rhombohedral Sr₂BiSbO₆ (R3, no. 146)
functional: PBEsol
bulk modulus B0: 102 GPa

rhombohedral In₂CrAlO₆ (R3, no. 146)
functional: r2SCAN
bulk modulus B0: 195 GPa

rhombohedral Ba₄HfRu₃O₁₂ (R3̄m, no. 166)
functional: MACE-MPA-0 (machine-learned potential)
bulk modulus B0: 109 GPa

rhombohedral SrMgPdAg (R3m, no. 160)
functional: PBEsol
bulk modulus B0: 44 GPa